We ran r²SCAN on Hf2NiP (P21/m) and found that its enthalpy of formation is -1.04 eV atom⁻¹. When ZrS2 (R-3m) is calculated with r²SCAN+rVV10, the enthalpy of formation is -1.77 eV atom⁻¹. Experimentally, ZrS2 (hexagonal, P-3m1) has a formation enthalpy of -577.4 kJ/mol (298 K).